DFT results

Calculations on Ag2Cu3Ni (P-3m1) with vdW-DF-cx yield a volume of 13.2 Å³/atom.
With HSE06, we obtain for CNiPtY2 (P4/mmm) a volume of 17.6 Å³/atom.
Calculations on CdHg3Zn4S8 (P3m1) with PET-OMat-S+D3(BJ) (machine-learned potential) yield a volume of 22.4 Å³/atom.
Calculations on AlAsIn3Sb3 (Cm) with PBEsol yield a volume of 31.4 Å³/atom.
With PBEsol, we obtain for Mg4NaSb3 (R-3m) a volume of 27.8 Å³/atom.
With r2SCAN, we obtain for PbSi7 (Cm) a volume of 22.1 Å³/atom.
With PET-OMat-S (machine-learned potential), we obtain for ordered Sn2.5Si0.5C (R3m) a volume of 22.6 Å³/atom.
Calculations on Al2CuPt (P-6m2) with LDA yield a volume of 13.9 Å³/atom.
Calculations on NbRu2Cu (Fm-3m) with r²SCAN-L yield a volume of 14.4 Å³/atom.
With PBEsol, we obtain for Al4As3Sb (Pmm2) (+1% biaxial strain in the (001) plane) a volume of 24.6 Å³/atom.
With PBEsol, we obtain for MoPd3Ti4 (P4/mmm) a volume of 15.3 Å³/atom.
With SevenNet-l3i5 (machine-learned potential), we obtain for ScAgCuCd (F-43m) a volume of 18.0 Å³/atom.